{"formula": "V_O–2F complex near the interface of a-HfO₂ on a-SiO₂", "case": "z = 2.0 Å into amorphous HfO₂, with z = 0 at interface 1", "xc": "HSE06", "remark": "one site in one model; a metastable level; involves a charge at which the stack's own anions bond to each other; this method missed its lab check", "transition level above valence band of amorphous HfO2 (+2/+1) [eV]": 1.60}